Simulation summary

When MnCo [Pmm2, #25] is calculated with DFT (r2SCAN), the density of states at the Fermi level is 0.61 per eV per atom. When Fe2SnBr6Cl2 [P-3] is calculated with r2SCAN+U+rVV10, the shortest Fe–Cl distance is 2.14 angstrom, the shortest Fe–Br distance is 2.39 angstrom and the shortest Sn–Br distance is 2.95 angstrom. We ran DFT (r2SCAN) on Zr$_4$GeSb$_7$ [Pm, #6] and found that its elastic constant C$_{44}$ is 52.0 GPa, its elastic constant C$_{55}$ is 61.4 GPa, its elastic constant C$_{66}$ is 82.2 GPa, its elastic constant C$_{15}$ is -1.6 GPa, its elastic constant C$_{25}$ is -3.0 GPa and its elastic constant C$_{35}$ is 2.6 GPa. We ran DFT (r2SCAN) on K$_3$GeO$_3$(NH$_2$) [P$\bar{1}$, #2] and found that its average Bader volume per K atom is 19.7 Å3, its average Bader volume per Ge atom is 8.5 Å3, its average Bader volume per O atom is 18.0 Å3, its average Bader volume per N atom is 18.8 Å3 and its average Bader volume per H atom is 3.4 Å3. We ran DFT (r2SCAN) on Au$_8$Ga$_2$Sn [C2/m, #12] and found that its average net Bader charge per Au atom is -0.31 e, its average net Bader charge per Ga atom is 0.79 e and its average net Bader charge per Sn atom is 0.87 e. We ran DFT (r2SCAN) on SrCaRu$_2$O$_6$ [Pmc2$_1$, #26] and found that its main component V$_{zz}$ of the EFG tensor at Sr is 4.39 ×10²¹ V/m², its quadrupole asymmetry parameter for strontium is 0.92, its abs(C$_Q$) for Sr is 32.3 MHz, its maximum strontium nuclear quadrupole resonance (NQR) frequency is 5.00 MHz, its main component V$_{zz}$ of the EFG tensor at Ca is -1.92 ×10²¹ V/m² and its quadrupole asymmetry parameter for calcium is 0.58. When the Mössbauer hyperfine parameters of 193Ir in Ba$_{14}$Ir$_3$Au$_6$ [P3m1, #156] is calculated with DFT (r2SCAN), the average Mössbauer isomer shift (IS) referenced to iridium metal is 2.82 mm/s. When triclinic BiNiO$_3$ is calculated with r2SCAN+U, the ∂E$_g$/∂p is -28.1 meV/GPa, the theoretical band-gap deformation potential dE_g/d ln V is 3.36 eV, the theoretical direct-gap volume deformation potential a$_V$ is 2.51 eV, the volume dependence of the magnetic moment, ∂ln m/∂ln V is 0.10 and the K is 120 GPa. When Sc$_3$NiPd$_2$ [P$\bar{3}$m1, #164] is calculated with DFT (r2SCAN), the interband contribution to ε$_2$ at 0.5 eV is 5.5, the interband contribution to ε$_2$ at 0.75 eV is 10, the interband contribution to ε$_2$ at 1 eV is 14, the interband contribution to ε$_2$ at 1.25 eV is 9.0, the interband contribution to ε$_2$ at 1.5 eV is 6.3 and the interband contribution to ε$_2$ at 2 eV is 7.1. We ran r2SCAN+rVV10 on NaBaInTe$_3$ [P2$_1$/m, #11] and found that its shortest In–Te distance is 2.76 angstrom, its shortest Na–Te distance is 3.10 angstrom and its shortest Ba–Te distance is 3.47 angstrom. When Au2InGa2 [P21/m] is calculated with DFT (r2SCAN), the plasma frequency ω$_p$ is 5.71 eV, the RMS Fermi velocity is 9.54 ×10⁵ m/s, the ρ$_0$ × λ is 15.4 ×10⁻¹⁶ Ω m², the smallest intraband plasma frequency is 4.78 eV, the highest plasma frequency ω$_p$ in any direction is 6.61 eV and the ρλ along the most favorable axis is 12.2 ×10⁻¹⁶ Ω m². We ran r2SCAN+rVV10 on Y$_6$InSi$_2$Te$_3$ [C2/m, #12] and found that its Y 4d PDOS at E$_F$ (states/eV/Y atom) is 0.37, its In 5s PDOS at E$_F$ (states/eV/In atom) is 0.004, its In 5p PDOS at E$_F$ (states/eV/In atom) is 0.90, its Si 3p PDOS at E$_F$ (states/eV/Si atom) is 0.23, its Te 5s PDOS at E$_F$ (states/eV/Te atom) is 0.004 and its Te 5p PDOS at E$_F$ (states/eV/Te atom) is 0.079. When Cs$_2$Li$_2$SrF$_7$ [C2/m, #12] is calculated with hybrid DFT (HSE06), the theoretical band-gap energy is 0.00 eV. When Hf$_6$CoSn$_2$ [P$\bar{6}$2m, #189] is calculated with DFT (r2SCAN), the main component V$_{zz}$ of the EFG tensor at Co is 8.25 ×10²¹ V/m², the quadrupole asymmetry parameter for cobalt is 0.00, the abs(C$_Q$) for Co is 83.8 MHz, the maximum cobalt nuclear quadrupole resonance (NQR) frequency is 17.9 MHz, the main component V$_{zz}$ of the EFG tensor at Sn is 15.6 ×10²¹ V/m² and the quadrupole asymmetry parameter for tin is 0.00. We ran DFT (r2SCAN) on Fe$_2$Ni$_2$Ir [C2/m, #12] and found that its volume dependence of the magnetic moment, ∂ln m/∂ln V is 0.60 and its K is 213 GPa. When Ni$_{20}$Sn$_3$B$_6$ [Fm$\bar{3}$m, #225] is calculated with DFT (r2SCAN), the average net Bader charge per Ni atom is -0.01 e, the average net Bader charge per Sn atom is 0.73 e and the average net Bader charge per B atom is -0.32 e. When Mg$_3$Ga$_7$ [C2/m, #12] is calculated with DFT (r2SCAN), the L* is 94, the CIELAB a* (+ red, − green) is 1, the b* is 0.00 and the CIELAB chroma is 1. We ran DFT (r2SCAN) on Y4CuAg [P4/mmm] and found that its main component V$_{zz}$ of the EFG tensor at Cu is -0.26 ×10²¹ V/m², its quadrupole asymmetry parameter for copper is 0.00, its abs(C$_Q$) for Cu is 1.36 MHz, its maximum copper nuclear quadrupole resonance (NQR) frequency is 0.679 MHz, its main component V$_{zz}$ of the EFG tensor at Ag is -1.68 ×10²¹ V/m² and its quadrupole asymmetry parameter for silver is 0.00. We ran DFT (r2SCAN) on WPd$_2$Pt [P4mm, #99] and found that its density of states at the Fermi level is 0.79 per eV per atom. When CaYPd8B2 [P6/mmm] is calculated with DFT (r2SCAN), the plasma frequency ω$_p$ is 4.11 eV, the RMS Fermi velocity is 6.33 ×10⁵ m/s, the ρ$_0$ × λ is 19.7 ×10⁻¹⁶ Ω m², the smallest intraband plasma frequency is 3.29 eV, the highest plasma frequency ω$_p$ in any direction is 5.39 eV and the ρλ along the most favorable axis is 12.1 ×10⁻¹⁶ Ω m². We ran DFT (r2SCAN) on Y3Cu4Ge2Si2 [Immm] and found that its cell volume per atom is 17.1 Å^3/atom. When K$_2$Li(SCN)$_3$ [Pna2$_1$, #33] is calculated with DFT (r2SCAN), the S 3p PDOS per atom integrated over occupied states is 4.4 and the occupied S 3p band center relative to the valence band maximum is -1.70 eV. When RaCoAm$_2$S$_5$ [I4/mcm, #140] is calculated with DFT (r2SCAN), the modulus of the Co atomic spin moment with SO coupling is 2.29 Bohr magnetons, the modulus of the Am atomic spin moment with SO coupling is 5.70 Bohr magnetons, the modulus of the S atomic spin moment with SO coupling is 0.15 Bohr magnetons and the total spin moment (SOC included) is 8.70 μB per formula unit. We ran DFT (r2SCAN) on Sc$_4$Rh$_3$Ge [Pmmm, #47] and found that its main component V$_{zz}$ of the EFG tensor at Ge is -2.43 ×10²¹ V/m², its quadrupole asymmetry parameter for germanium is 0.20, its abs(C$_Q$) for Ge is 11.5 MHz and its maximum germanium nuclear quadrupole resonance (NQR) frequency is 1.91 MHz. We ran r2SCAN+rVV10 on GdSeBr [Pmmn, #59] and found that its intralayer electron effective mass is 4.0 m_0, its n-type DOS effective mass is 8.6 m_0, its CB effective density of states at 300 K is 6.3e+20 cm^-3, its separation between the lowest conduction band and the next one of the same spin is 0.00 eV, its hole effective mass is 0.63 m_0 and its effective hole mass in the layer plane is 0.42 m_0. We ran DFT (r2SCAN) on Ir$_4$AlB$_3$ [Pmmm, #47] and found that its shortest Ir–B distance is 2.11 angstrom and its shortest Ir–Al distance is 2.71 angstrom. We ran DFT (r2SCAN) on Zr4CoAg [P4/mcc] and found that its density of states at the Fermi level is 1.00 per eV per atom. We ran r2SCAN + SOC on Na$_3$Y$_2$(BO$_3$)$_3$ [Amm2, #38] and found that its E$_g$ (r2SCAN+SOC) is 4.63 eV. When KEr$_2$CuSe$_4$ [Cmcm, #63] is calculated with DFT (r2SCAN), the incompressibility is 51 GPa. When Ca$_6$Al$_2$O [C2/m, #12] is calculated with DFT (r2SCAN), the Al 3p PDOS per atom integrated over occupied states is 3.7, the Al 3p-band center vs. E$_F$ (occupied states) is -0.99 eV, the O 2p PDOS per atom integrated over occupied states is 5.4 and the O 2p-band center vs. E$_F$ (occupied states) is -5.21 eV. We ran DFT (r2SCAN) on VRu$_3$Si [Cmcm, #63] and found that its V 3d PDOS per atom integrated over occupied states is 3.7, its V 3d-band center vs. E$_F$ (occupied states) is -3.13 eV, its Ru 4d PDOS per atom integrated over occupied states is 7.4, its Ru 4d-band center vs. E$_F$ (occupied states) is -3.11 eV, its Si 3p PDOS per atom integrated over occupied states is 2.8 and its Si 3p-band center vs. E$_F$ (occupied states) is -4.92 eV. We ran r2SCAN+U on CoP$_4$O$_{11}$ [P2$_1$/c, #14] and found that its shortest P–O distance is 1.45 angstrom and its shortest Co–O distance is 2.07 angstrom.